Simulation summary

1. Pd5SiAs (#123): PBEsol+DMFT largest lasting moment of a d shell in the paramagnet 0.020 μB, largest instantaneous moment of a d shell 0.752 μB, mass enhancement of the quasiparticles 1.034
2. MgHf2Au3 (#123): SevenNet-l3i5 (machine-learned potential) bulk modulus 109 GPa
3. Cu6SnWSe4S4 (#44): DFT-LDA volume 19.9 Å³/atom
4. NbSn2S6 (#148): r²SCAN+D3(BJ) density 4.284 g/cm³, mean distance to the nearest neighbour 2.506 Å, lattice constant a 6.341 Å, lattice constant c 17.45 Å, mean distance from the Nb site to its 6 nearest neighbours 2.483 Å